At the r²SCAN level, a Ti$_{3}$Au contact on InAlAs$_{2}$(110) shows an interfacial energy γ of 0.35 J m-2.

At the r²SCAN level, a ScGe contact on 4H-SiC(0001) shows an interfacial energy γ of 1.74 J m-2.

According to r²SCAN, a LaC$_{2}$ contact on In$_{2}$AsP(001) has an interfacial energy γ of -0.04 J m-2.

At the r²SCAN level, a Zr contact on ZnTe(001) shows an interfacial energy γ of -0.41 J m-2.

At the r²SCAN level, IrGe on 4H-SiC(0001) shows an interfacial energy γ of 1.23 J m-2.

At the r²SCAN level, a HfN contact on H-terminated diamond(001) shows an interfacial energy γ of 1.66 J m-2.

At the r²SCAN level, WSi2 on CdZnTe2(110) shows an interfacial energy γ of 2.02 J m-2.

According to r²SCAN, a RhBi$_{2}$ contact on BAs(001) has an interfacial energy γ of 0.42 J m-2.

At the r²SCAN level, Ti3Rh5 on ZnO(10-10) shows an interfacial energy γ of 0.20 J m-2.

At the r²SCAN level, a Lu$_{3}$Si$_{5}$ contact on Si(111) shows an interfacial energy γ of 0.31 J m-2.

According to r²SCAN, a Ti$_{2}$AlC contact on InP(110) has an interfacial energy γ of -0.27 J m-2.

According to r²SCAN, a RhGa contact on AlGaAs$_{2}$(001) has an interfacial energy γ of 0.87 J m-2.

According to r²SCAN, a PtGe$_{2}$ contact on BeTe(001) has an interfacial energy γ of 0.81 J m-2.

At the r²SCAN level, a Hf$_{5}$Ga$_{3}$ contact on In$_{2}$AsP(001) shows an interfacial energy γ of -0.25 J m-2.

According to r²SCAN, TiRe on AlGaN2(0001) has an interfacial energy γ of 1.01 J m-2.

According to r²SCAN, a TiNi contact on 6H-SiC(0001) has an interfacial energy γ of 1.11 J m-2.

According to r²SCAN, Sm on GaN(0001) has an interfacial energy γ of -2.09 J m-2.

At the r²SCAN level, a NbAu$_{2}$ contact on InGaP$_{2}$(001) shows an interfacial energy γ of 0.85 J m-2.

At the r²SCAN level, a C$_{49}$-TiSi$_{2}$ contact on Si(111), with Hf segregated at the interface shows an interfacial energy γ of 0.95 J m-2.

According to r²SCAN, a Nb$_{3}$Ga contact on CdZnTe$_{2}$(001) has an interfacial energy γ of 0.76 J m-2.

According to r²SCAN, a Sm contact on GaAs(110) has an interfacial energy γ of -3.02 J m-2.

At the r²SCAN level, a V$_{3}$Ir contact on AlGaN$_{2}$(0001) shows an interfacial energy γ of 1.26 J m-2.

At the r²SCAN level, a HfNi$_{2}$Si$_{2}$ contact on GaAs(001) shows an interfacial energy γ of 1.08 J m-2.

According to r²SCAN, a Hf$_{2}$Si contact on Si(110), with B segregated at the interface has an interfacial energy γ of 0.98 J m-2.

According to r²SCAN, a GdSi contact on ZnS(110) has an interfacial energy γ of -1.88 J m-2.

According to r²SCAN, a RuSb contact on InAlAs$_{2}$(001) has an interfacial energy γ of 0.88 J m-2.

At the r²SCAN level, a Pd$_{5}$B$_{2}$ contact on ZnO(10-10) shows an interfacial energy γ of 0.98 J m-2.

According to r²SCAN, a Pd$_{2}$Ga contact on β-Ga$_{2}$O$_{3}$(001) has an interfacial energy γ of 1.66 J m-2.

At the r²SCAN level, an YSi contact on c-BN(110) shows an interfacial energy γ of 2.60 J m-2.

According to r²SCAN, a Ti$_{2}$Pd$_{3}$ contact on 4H-SiC(0001) has an interfacial energy γ of 1.57 J m-2.

According to r²SCAN, Os on 6H-SiC(0001) has an interfacial energy γ of 2.00 J m-2.

According to r²SCAN, a Ta$_{2}$C contact on Si(110) has an interfacial energy γ of 1.03 J m-2.